Calculated properties

Within r²SCAN, a 2D sheet of ordered In0.5Ga0.5Se0.5Te0.5 in #156 (2-layer) is found to have a CBM depth below vacuum of 3.7 eV.

Within GGA-PBEsol, the SnSi2Ge3 (0 1 0) surface in #8 (8.1-Å-thick slab passivated with hydrogen) is found to have a CBM depth below vacuum of 3.5 eV.

Within GGA-PBEsol, the sodium antimonite (0 0 1) surface in #15 (8.7-Å-thick slab) is found to have a CBM depth below vacuum of 2.9 eV.

the ordered Mg0.5Zn0.5F2 (1 0 0) surface in #65 (10.1-Å-thick slab) was studied in GGA-PBEsol, where its CBM depth below vacuum equals 4.7 eV.

Within r²SCAN, a 2D sheet of boron arsenide in #194 (5-layer) is found to have a CBM depth below vacuum of 5.1 eV.

Within r²SCAN, the (100) surface of In3Ga2As5 in Imm2 (6.3 Å film) is found to have a CBM depth below vacuum of 4.5 eV.

Within r²SCAN+D4, the Cd2PCl (11-20) surface in #160 (4.3-Å-thick slab) is found to have a CBM depth below vacuum of 3.6 eV.

Within GGA-PBE, the Ga2AlAsSb2 (1 0 0) surface in #44 (8.6-Å-thick slab) is found to have a CBM depth below vacuum of 4.2 eV.